Calculated properties

formula & symmetry & case & method & DOS near E_F (about ±0.4 eV) [states/eV per atom] \\
\hline
Hf3Rh3Ni2B & P-62m, #189 & neutral Hf-on-Rh antisite defect, 27-atom cell & HSE & 0.259 \\